Computed values

The (10-10) face of IrF3 (iridium trifluoride) in No. 167 (7.1 Å film) was studied in r2SCAN+rVV10 (remark: doubtful: it includes the strain energy of another functional's geometry), where its surface energy equals 1.81 J/m2. A chlorine-on-sulfur substitution in BaCoSO in No. 11 (1 in 8) was studied in BEEF-vdW (remark: doubtful: it includes the strain energy of another functional's geometry), where its ΔE_sub equals 0.13 eV. Within WC, the (11-20) surface of Ti4BiN2S in P-6m2 (8.0 Å film) is found to have a calculated VBM–CBM gap of 0.00 eV. a ZrInSeS(11-20) slab in No. 160 (5.4 Å film) was studied in r²SCAN, where its E_vac − EF equals 4.16 eV. LaCo2P2 in P4/nmm was studied in GGA-PBEsol, where its ΔEf equals -1.06 eV/atom. A neutral P vacancy in Rb2AsP2 in Fmmm (30-atom cell, from the pure elements) was studied in r²SCAN, where its ΔEf equals 1.39 eV. O substituting for S (3-fold site) in SnGe4S2Te3 in Cm (1 in 6) was studied in HSE (remark: doubtful: the cells may differ in a second way, such as a distortion that only some of them made, so their differences needn't come from the stated change), where its ΔE_sub equals -1.59 eV. Ag2Rh2Pt5 in No. 44 was studied in LDA, where its electronic density of states near the Fermi level (within about 0.4 eV) equals 1.430 states/eV per atom. Within rMS-RPBEl, a slab model of the (110) surface of In2Te (about 12 Å thick, with Tl for the outermost In) is found to have an E_vac − EF of 3.94 eV. Within r²SCAN, a neutral In vacancy (next to 1 Ga, 4 In and 7 Mg) in Mg4In5Ga in P-1 (30-atom cell) is found to have an electronic density of states near the Fermi level (within about 0.4 eV) of 0.369 states/eV per atom. A neutral Ta vacancy (8-fold site) in Ta4Ru5Zn in P4/mmm (40-atom cell, from the pure elements) was studied in r2SCAN+SOC (remark: doubtful: it includes the strain energy of another functional's geometry), where its ΔEf equals 0.66 eV. Within HSE, a CaLaZn(100) slab in No. 107 (5.4 Å film) is found to have an E_vac − EF of 3.23 eV. A neutral platinum-site vacancy (site 1 of 3) in Ca2Pt4ZnSi3 in No. 115 (40-atom cell) was studied in r²SCAN, where its electronic density of states near the Fermi level (within about 0.4 eV) equals 0.458 states/eV per atom. W2AlGaSe8 in No. 8 was studied in LDA, where its average volume per atom equals 20.3 Å^3/atom. Within LDA, an indium-on-vanadium substitution in m-lanthanum vanadate (1 in 4) (remark: doubtful: the run may have ended in a false, metastable or unconverged electronic or spin state) is found to have a total magnetization of the cell of 0.000 μ_B and a maximum local spin moment of 0.000 μ_B. Se substituting for O (next to 2 Ca and 2 Sn) in CaSnO3 in Pnma (1 in 24) was studied in HSE, where its length of lattice vector a equals 5.662 Å, its b lattice parameter equals 8.174 Å, its c-axis length equals 5.572 Å, its avg. dopant–NN distance (4 neighbors) equals 2.583 Å and its atomic volume change ΔΩ/Ω0 equals 4.575 %. Within GGA-PBEsol, a bismuth-on-iron substitution in Cu3FeS4 in No. 121 (1 in 4) is found to have an electronic density of states near the Fermi level (within about 0.4 eV) of 0.599 states/eV per atom, a spin polarisation near the Fermi level of 13.66 %, a total magnetization of the cell of 8.183 μ_B and a maximum local spin moment of 2.671 μ_B. Within vdW-DF2, a slab model of the (100) surface of SrPd2InSn (about 9 Å thick (on the ordered crystal's own axes)) is found to have a calculated VBM–CBM gap of 0.00 eV. Within LDA, Fe3As in No. 221 (remark: doubtful) is found to have an average volume per atom of 10.7 Å^3/atom. Ag12SnGeS2O16 in No. 119 was studied in GGA-PBEsol, where its calculated VBM–CBM gap equals 0.00 eV. Within LDA, a 2D sheet of PtSSe in No. 164 (1 layer) (remark: doubtful) is found to have an electron affinity (EA) of 5.08 eV. Within HSE, a cobalt-on-bismuth substitution in trirutile-type MgBi2O6 (1 in 8) is found to have a ΔE_sub of 2.55 eV. Within HSE, the (110) surface of Mg2Pd2In3 in C2/m (7.8 Å film) (remark: doubtful: it includes the strain energy of another functional's geometry) is found to have a surface energy of 0.80 J/m2. a BaFe2Si2(100) slab in No. 139 (8.1 Å film) was studied in r²SCAN, where its slab thickness between the outermost nuclei equals 6.233 Å.